Calculated properties

[r²SCAN] dinickel germanide (space group #129): energy of formation = -0.24 eV/atom; vs observed: Ni2Ge (Pnma): formation enthalpy -26.3 kcal/mol (298 K)
[r²SCAN] L10 PtZn (space group #123): energy of formation = -0.63 eV/atom
[r²SCAN] AcAl₂ (space group #141): energy of formation = -0.45 eV/atom
[r²SCAN] CaHfN₂ (space group #186): energy of formation = -1.69 eV/atom
[r²SCAN] TaMnAl₆ (space group #123): energy of formation = -0.28 eV/atom
[r²SCAN+rVV10] NiMnF8 (space group Imm2): energy of formation = -2.11 eV/atom
[r²SCAN] Zr₃TiIn₄Si₆Te₂ (space group #38): energy of formation = -0.54 eV/atom
[r²SCAN] Hf₄Mn₇Bi₄ (space group #164): energy of formation = -0.07 eV/atom
[r²SCAN] Na₄CaOs₃O₁₂ (space group #143): energy of formation = -1.63 eV/atom
[r²SCAN] Rb2CuSb (space group Cmcm): energy of formation = -0.39 eV/atom
[r²SCAN] Li₆Be₂O₅ (space group #2): energy of formation = -2.28 eV/atom
[r²SCAN] yttrium sulfate (space group #167): energy of formation = -2.32 eV/atom; vs observed: Y2(SO4)3 (phase not stated): formation enthalpy -3952 kJ/mol (298 K)
[r²SCAN+rVV10] Mg₂HgS₃ (space group #36): energy of formation = -1.16 eV/atom
[r²SCAN+rVV10] K₂Au₂TiTe₄ (space group #132): energy of formation = -0.76 eV/atom
[r²SCAN+rVV10] NaLi11Cu5AuSn6 (space group P3m1): energy of formation = -0.33 eV/atom
[r²SCAN] TaGaSn (space group #129): energy of formation = 0.12 eV/atom
[r²SCAN] V₃AuC₂ (space group #194): energy of formation = -0.48 eV/atom
[r²SCAN] Li24CuZn7P4 (space group P3m1): energy of formation = -0.38 eV/atom
[HSE06] scandium oxide (space group #60): energy of formation = -3.66 eV/atom; vs observed: Sc2O3 (Ia-3): formation enthalpy -1909.9 kJ/mol (298 K)
[r²SCAN+U] Ba₄CaLaFe₆O₁₆ (space group #47): energy of formation = -2.44 eV/atom
[r²SCAN+rVV10] Ta₂Ga₅Al (space group #119): energy of formation = -0.15 eV/atom
[r²SCAN] sodium disilicate (space group #13): energy of formation = -2.71 eV/atom; vs observed: Na2Si2O5 (SOL-A): formation enthalpy -2.8445 eV/atom (298 K)
[r²SCAN+rVV10] LiMg₂Te₂I (space group #36): energy of formation = -1.12 eV/atom
[r²SCAN] Ag8MnGa7O8S8 (space group P1): energy of formation = -1.00 eV/atom